{"formula": "(301)-oriented Al8 Ge1 surface", "sg": "I4/mmm, #139", "case": "Al8 Ge1 termination above Al8 Ge1", "xc": "DFT-r2SCAN", "isotropic part of the surface stress tensor (positive for tension) [N/m]": 2.1}
{"formula": "YRh4Si2", "sg": "Pnma", "case": "(100) surface, ending in Rh over Y", "xc": "DFT-r2SCAN", "isotropic part of the surface stress tensor (positive for tension) [N/m]": 3.0}
{"formula": "(100)-oriented tetragonal copper manganese arsenide surface", "case": "MnCuAs termination above MnCuAs", "xc": "DFT-r2SCAN", "isotropic part of the surface stress tensor (positive for tension) [N/m]": 0.4}
{"formula": "(001)-oriented Al1 Ge1 P1 Sr2 surface", "sg": "P2_1/m, #11", "case": "Sr termination above Ge", "xc": "r2SCAN+rVV10", "isotropic part of the surface stress tensor (positive for tension) [N/m]": -0.3}
{"formula": "(110)-oriented Al6 Tc1 surface", "sg": "Cmcm, #63", "case": "Al termination above 2 Al", "xc": "DFT-r2SCAN", "isotropic part of the surface stress tensor (positive for tension) [N/m]": 0.3}
{"formula": "(20-1)-oriented Ba2 Ga3 Pd2 surface", "sg": "C2/m, #12", "case": "Ba termination above Ga", "xc": "DFT-r2SCAN", "isotropic part of the surface stress tensor (positive for tension) [N/m]": 0.6}
{"formula": "lanthanum monogermanide (LaGe)", "sg": "Cmcm, #63", "case": "(010) surface plane, La termination above 2 Ge", "xc": "DFT-r2SCAN", "isotropic part of the surface stress tensor (positive for tension) [N/m]": 0.1}
{"formula": "vanadium(III) sulfide (V2S3)", "sg": "P-1, #2", "case": "(301) surface plane, V2S3 termination above V2S3", "xc": "DFT-r2SCAN", "isotropic part of the surface stress tensor (positive for tension) [N/m]": 0.2}